DFT results

r2SCAN+U with 2 eV on W predicts that ferberite (iron tungstate) (space group P2/c) (element: O, u: W 2) has an energy of a vacancy of O in a face of 5.02 eV.
the study of doping limits (r2SCAN, against HSE06's band edges) predicts that Ba3SbBO3 (space group P6_3/mmc) has a n-type doping limit below the conduction-band bottom of -0.25 eV.
r²SCAN gives Zr2Cu2In(210) (space group P4_2/mnm) a surface energy of 1.8 J/m².
r2SCAN+rVV10 gives ScTe (space group P63/mmc) a density of 5.70 g/cm³, an energy above competing phases of 17 meV/atom, a cohesive energy of 4.68 eV/atom and a states at Fermi level of 0.59 per eV per atom. Experiment gives ScTe (hexagonal, P63/mmc) a density of 5.65 g/cm³ (298 K).
r2SCAN+rVV10 gives HoCu4Al8 (space group I4/mmm) a shear modulus of 76 GPa and a Young's modulus of 188 GPa.
r2SCAN+rVV10 gives Rb2LiTlCl6 (space group Fm-3m) a net moment of 0.0 μB per atom.
r²SCAN gives PrIr2Zn4 (space group P4_2/mnm) a density of 10.93 g/cm³, an energy above competing phases of 48 meV/atom and a states at Fermi level of 0.37 per eV per atom.
r²SCAN predicts that AgBe8Sn3Si4As16 (space group I-4) has an energy of formation of -0.2 eV per atom.
r²SCAN gives pseudobrookite ferric titanate a bulk modulus of 188 GPa.
r2SCAN+U gives Sr7Cu8SnO16 (space group C2) a volume of 13 Å³ per atom.
RPBE gives ZnAlSbTe(11-20) (space group R3m) (remark: on (11−20), nearest to Al) a barrier to splitting gaseous H2 in RPBE of 1.13 eV and a transition-state energy for splitting H2 in RPBE of 1.13 eV.
DD-r2SCANH with spin-orbit coupling predicts that RbMg(CO3)F (space group P-62m) has an excess of the least direct gap over the band gap by DD-r2SCANH of 0.02 eV.
r²SCAN gives Ag2CdGeTe4 (space group I-4) an electronic permittivity by r2SCAN of 11.75.
r²SCAN gives Fe15CoP64 (space group C2) a shear modulus of 125 GPa and a Young's modulus of 290 GPa.
r2SCAN+rVV10 predicts that Ba3(BO3)As (space group P6_3/mmc) has an energy of formation of -2.6 eV per atom.
r²SCAN gives Li2PtGa (space group F-43m) a shear modulus of 37 GPa and a Young's modulus of 97 GPa.
r2SCAN+rVV10 gives Mg4TcIn8Sn3As16 (space group I-4m2) a net moment of 0.0 μB per atom.
r2SCAN+U gives CaLaFeMoO6 (space group Pc) a calculated least direct gap of 1.06 eV and a calculated band gap with spin-orbit coupling of 0.96 eV.
r²SCAN predicts that PrAu2In (space group Fm-3m) has a bulk modulus of 90 GPa.
r2SCAN+rVV10 predicts that cesium zirconate (Cs2ZrO3) (space group Cmcm) has a volume of 21 Å³ per atom.
r²SCAN gives CaLaCu3 (space group Cmcm) a shear modulus of 16 GPa and a Young's modulus of 44 GPa.
PET-MAD, on structures that it relaxed and DFT didn't predicts that Tm2Mo2C3(31-1) (space group C2/m) (remark: on (31−1), C next to C, Mo and Tm, O to Mo and Tm) has a barrier to splitting adsorbed CO by a learned potential, which relaxed the structures of 0.89 eV, a transition-state energy for splitting CO by a learned potential, which relaxed the structures of -1.69 eV and an energy of CO's fragments side by side by a learned potential, which relaxed the structures of -2.83 eV.
r2SCAN+rVV10 predicts that Rb2NaInBr6 (space group Fm-3m) has a net moment of 0.0 μB per atom.
G0W0@r2SCAN (with r2SCAN's spin-orbit coupling added) gives Cd3BeTe4 (space group I-42m) a calculated least direct gap by G0W0 with spin-orbit coupling of 2.09 eV and a calculated excess of the least direct gap over the band gap by G0W0 with spin-orbit coupling of 0.00 eV.